formula  system  theory  remark  result
a-InGaO (In:Ga = 1:2)  O atom (bonded to 3 Ga; 2.33 Å from the defect) at an O vacancy holding two H (charge +2; as one H on metal and a hydroxyl; the missing O was bonded to 4 Ga; nearest metals Ga at 1.8 Å, Ga at 2.0 Å, Ga at 2.2 Å, Ga at 2.2 Å and Ga at 3.3 Å)  DFT-r2SCAN  such values missed their lab check; a learned potential made the glass  ¹⁷O C_Q 6.77 MHz; EFG asymmetry parameter η 0.45
freestanding (111)-oriented HfO2 thin film 5 cation layers thick, cut from the ferroelectric orthorhombic Pca2_1 phase  polar axis along c, 2 O replaced by NH on each surface per 45 Å² cell  PBEsol on r2SCAN+rVV10 geometries  not checked against measurements; sensitive to the arrangement of H  vacuum level step across the film (positive-polarization side minus negative-polarization side) -1.38 eV
N on O's site in amorphous In2O3  at an O site originally bonded to In at 2.10 Å, In at 2.18 Å, In at 2.21 Å, In at 2.22 Å, Fermi level at the conduction band minimum, against ½N2 and ½O2  DFT-r2SCAN  a learned potential made the glass; not checked against measurements, and a related check on crystals missed; one site in one model  formation energy at charge +1 4.46 eV; formation energy at charge -1 4.57 eV
Ni(CO)3 + HI → NiHI(CO)3 (gas phase, oxidative addition)  -  transition-state theory with Eckart tunneling on ωB97M-V//ωB97X-D3(BJ)  this method missed its lab check on rates; one step's saddle wasn't found in DFT; may be far slower at low pressure  log10(k_∞/cm³ molecule⁻¹ s⁻¹) at 100 °C -15.2; log10(k_∞/cm³ molecule⁻¹ s⁻¹) at 200 °C -14.8; log10(k_∞/cm³ molecule⁻¹ s⁻¹) at 300 °C -14.5; log10(k_∞/cm³ molecule⁻¹ s⁻¹) at 400 °C -14.2